crystal  space group  system  functional  remark  substitutional energy [eV]
Ca2Pd4SnSi3  P-4m2  Ga_Si center (5-fold site), 1 in 12  PET-OMAD-S (machine-learned potential)  -  0.28
ScZr9In2  P4/mmm  Mg_In center, 1 in 8  r2SCAN  -  1.27
BeHgS2  I-42d  Zn substituting for Be, 1 in 8  r²SCAN-L  doubtful: it includes the strain energy of another functional's geometry  0.51
LaY2Ga6  P-31m  Al_Ga center, 1 in 18  r²SCAN+SOC  doubtful: it includes the strain energy of another functional's geometry  0.38
Fe6B2Si  Immm  Mn_Fe center (10-fold site), 1 in 24  PBEsol  doubtful: the cells may be in different spin or electronic states, so their differences needn't come from the stated change  -0.02
Ba2Ag  P31m  Pd_Ag center (site 1 of 2), 1 in 9  PBEsol  -  -0.78
SiBi4Se7  P-3m1  Ge_Bi center (site 1 of 2), 1 in 12  r2SCAN  doubtful: it includes the strain energy of another functional's geometry  0.52
V3S4  P63/m  I substituting for S (4-fold site), 1 in 16  r²SCAN+SOC  doubtful: it includes the strain energy of another functional's geometry  1.62
Ga3AlN4  R3m  As substituting for N (site 4 of 4), 1 in 16  r²SCAN+D3(BJ)  -  4.84
disilicon carbide (Si2C)  Cm  S_C center (site 1 of 4), 1 in 12  HSE06  doubtful: it includes the strain energy of another functional's geometry  1.26
tetradymite-type Sb2SeTe2  R-3m  Si_Sb center, 1 in 14  MACE-MPA-0+D3(BJ) (machine-learned potential)  -  0.63
YAg2Si2  I4/mmm  Sr_Y center, 1 in 5  r2SCAN  -  0.61